Computed values

According to r2SCAN, SrFe2OS2 (Pmmn) has a calculated density of 4.13 g/cm^3, an energy above the convex hull of competing phases of -7 meV/atom and a cohesive energy per atom of 4.80 eV per atom.

According to r²SCANh, yttrium hafnium tungsten oxide (Y2HfWO8) (C2) has a cell volume per atom of 12.3 Å3/atom.

According to PBE, lithium copper hafnium selenide (Li2Cu2HfSe4) (Pban) has a total magnetic moment per atom of 0.00 μB/atom.

At the an optimally tuned hybrid (PBE-based) level, LiAl(SO4)2 (lithium aluminum sulfate) (P-4) shows a computed direct–fundamental bandgap difference (optimally tuned hybrid functional) of 0.00 eV, a tuned short-range exact-exchange admixture of 46.8 % and a quadratic spread of the Wannier function used to tune the functional of 2.76 Å².